Computed values

Ti4GeSiC2 in P-6m2
functional: DFT-PBEsol
theoretical energy band gap: 0.0 eV